DFT results

Task: estimate the DFT (r2SCAN) result for kagome Fe3Sn2.
Answer: bulk modulus B0 81 GPa

Task: estimate the DFT (r2SCAN) result for the lutetium molybdenum oxide Lu2MoO6 (C2/c).
Answer: bulk modulus B0 138 GPa

Task: estimate the DFT (r2SCAN) result for wurtzite AlN (P6_3mc).
Answer: bulk modulus B0 210 GPa
Measurements on it find a bulk modulus of 210.4 GPa (wurtzite, derived from measured elastic constants).

Q: What does DFT (r2SCAN) give for 211 MAX phase Ta2AlC?
A: The bulk modulus B0 is 208 GPa.
As measured, it has a bulk modulus of 251 GPa (MAX phase).

Q: What does DFT (r2SCAN) give for Mn4FeCo3 (Immm)?
A: The bulk modulus B0 is 150 GPa.

Task: estimate the DFT (r2SCAN) result for intermetallic Pa3Al (I4/mmm).
Answer: bulk modulus B0 99 GPa

Q: What does DFT (r2SCAN) give for intermetallic WRh (Pmma)?
A: The bulk modulus B0 is 314 GPa.

Task: estimate the r2SCAN+rVV10 result for B1 La1 N2 (P-1).
Answer: bulk modulus B0 133 GPa

Task: estimate the DFT (r2SCAN) result for Ni3Si (Pm-3m).
Answer: bulk modulus B0 241 GPa

Q: What does DFT (r2SCAN) give for forsterite (Mg2SiO4)?
A: The bulk modulus B0 is 132 GPa.
When it is measured, the bulk modulus is 129 GPa (olivine, adiabatic).

Q: What does DFT (r2SCAN) give for Zr4N3 (C2/m)?
A: The bulk modulus B0 is 210 GPa.

Task: estimate the DFT (r2SCAN) result for the iron cobalt boride FeCoB2 (Pmc2_1).
Answer: bulk modulus B0 278 GPa

Task: estimate the DFT (r2SCAN) result for the yttrium bismuth oxide Y3BiO7 (Cmcm).
Answer: bulk modulus B0 157 GPa

Q: What does DFT (r2SCAN) give for the iron germanide Fe13Ge3 (Pm-3m)?
A: The bulk modulus B0 is 148 GPa.

Task: estimate the DFT (r2SCAN) result for G-phase Sc6Ni16Ge7.
Answer: bulk modulus B0 162 GPa

Task: estimate the DFT (r2SCAN) result for the zirconium niobium carbide Zr3NbC4 (Pm-3m).
Answer: bulk modulus B0 250 GPa